{"compound": "B1 CaO with 2 substitutional Mg on the Ca sublattice per 16-formula-unit supercell", "system": "one special quasirandom structure, stress-free", "method": "r²SCAN+rVV10", "remark": "not checked against measurements", "energy relative to 0.875 rock-salt CaO + 0.125 rock-salt MgO [meV per formula unit]": 90.0}